{"compound": "Nb4AuC2Se", "space_group": "P-6m2", "method": "r2SCAN", "NN Nb–C separation [Å]": 2.18, "NN Nb–Se separation [Å]": 2.70, "NN Nb–Au separation [Å]": 2.90}
{"compound": "Y₃Pt₃Al₈", "space_group": "C2/m", "method": "r2SCAN", "hyperbolic window width [eV]": 0.00, "⟨ε_2^inter⟩ (800–2500 nm)": 39}
{"compound": "TlCu₄Se₃", "space_group": "P4/mmm", "method": "r2SCAN", "N_6s(E_F) of Tl in states/(eV·Tl atom)": 0.034, "N_6p(E_F) of Tl in states/(eV·Tl atom)": 0.040, "N_3d(E_F) of Cu in states/(eV·Cu atom)": 0.29, "N_4p(E_F) of Se in states/(eV·Se atom)": 0.49}
{"compound": "MgAu₁₂Al₆", "space_group": "R-3", "method": "r2SCAN", "mean Bader basin volume V_Bader of Mg [Å³]": 6.2, "mean Bader basin volume V_Bader of Au [Å³]": 23.6, "mean Bader basin volume V_Bader of Al [Å³]": 7.1}
{"compound": "Na4AlV3O8", "space_group": "C2/m", "method": "r²SCAN+U", "net magnetization [μB per atom]": 0.12}
{"compound": "Y₂UAs₃", "space_group": "I4/mmm", "method": "r2SCAN", "product of resistivity and electron mean free path along the least favourable axis [×10⁻¹⁶ Ω m²]": 59.9, "transport spin polarization P_t [%]": -24}
{"compound": "AmPd₂", "space_group": "Fd-3m", "method": "r2SCAN", "NN Pd–Pd separation [Å]": 2.73, "NN Am–Pd separation [Å]": 3.21}
{"compound": "Ti₃Zn₂Ga₂", "space_group": "Cmmm", "method": "r2SCAN", "number of 3d electrons per titanium atom in filled states": 3.1, "titanium 3d band centre (filled states only, Fermi level at zero) [eV]": -1.53, "number of 3d electrons per zinc atom in filled states": 9.9, "zinc 3d band centre (filled states only, Fermi level at zero) [eV]": -7.50, "number of 4s electrons per gallium atom in filled states": 1.2, "gallium 4s band centre (filled states only, Fermi level at zero) [eV]": -6.99}
{"compound": "TaP₄", "space_group": "C2/c", "method": "r2SCAN", "E_form [eV per atom]": -0.38}
{"compound": "Ba₂Rh₂Sb", "space_group": "C2/c", "method": "r²SCAN+rVV10", "C46 [GPa]": 3.9}
{"compound": "Th₂CoSi₂", "space_group": "C2/m", "method": "r2SCAN", "bare plasma frequency ω_pl [eV]": 1.74, "RMS Fermi velocity [×10⁵ m/s]": 1.78, "product of resistivity and mean free path [×10⁻¹⁶ Ω m²]": 32.2, "lowest free-carrier plasma energy [eV]": 1.53, "highest plasma frequency ω_p in any direction [eV]": 1.94, "resistivity × MFP along the best axis [×10⁻¹⁶ Ω m²]": 26.0}
{"compound": "Cm₂TeS₂", "space_group": "P-3m1", "method": "HSE06", "calculated lowest direct bandgap [eV]": 2.45, "calculated band-gap energy (incl. SOC) [eV]": 2.21}